| compound | case | theory | remark | harmonic wavenumber [cm-1] |
|---|---|---|---|---|
| α-cristobalite SiO2(101) with 4.9 single silanols per nm² | band of the C-C stretch of CH3 bonded to C (one mode per cell) at the reacting site after the step Hf-O-H* + ZnEt2 → Hf-O-ZnEt* + C2H6 (earlier: HfCl4 binds at O-H and loses Cl as HCl, then H2O replaces the grafted group's Cl with OH, releasing HCl (three times)), 1.6 nm² cell | rev-vdW-DF2 | such values missed their lab check in r2SCAN+rVV10; the product may have lower forms | 998 |